Calculated properties

evGW0 from r2SCAN gives Pb(BF4)Cl in Pmn2_1, orthorhombic a minimum vertical QP gap in eigenvalue-only self-consistent GW with fixed W (evGW0) of 7.46 eV.
r2SCAN+rVV10 gives a (2 1 1)-oriented surface of kesterite Cu2BeSnS4 (remark: may be polar) a surface energy γ of 0.78 J m-2.
r2SCAN+U predicts that CaCu(SeO3)2 (calcium copper selenite) in C2/c, monoclinic has a largest atom-resolved magnetic moment of 0.68 μB, a magnetisation μ_0M of 0.00 T and an energy of the lowest non-ferromagnetic order relative to the ferromagnetic state of -4 meV per magnetic atom.
r2SCAN gives M-fergusonite praseodymium orthoniobate a LTC in the direction of easiest heat flow at 300 K from the phonon Boltzmann equation at the r2SCAN level of 4.25 W/(m·K).